Task: estimate the ωB97X-D3(BJ) result for gaseous (SiMe2OMe)2O⁺ (doublet, rearranged, cation of: 1,3-dimethoxytetramethyldisiloxane).
Answer: least positive Hirshfeld charge on one O atom -0.34 e, most positive Hirshfeld charge on one O atom -0.10 e, Hirshfeld charge on each Si atom 0.53 e, lowest Hirshfeld spin population on one O atom 0.00, highest Hirshfeld spin population on one O atom 0.21 and Hirshfeld spin population on each Si atom 0.02